DFT results

Calculations on the Si vacancy on Si-terminated C11b WSi2(001) (ideal cut, lowest-energy termination) with RPBE (remark: not checked against measurements; this ideal face wouldn't be stable in equilibrium; may not be converged with the cell's size) yield an effective formation energy at 300 °C relative to the stoichiometric bulk crystal of 0.10 eV.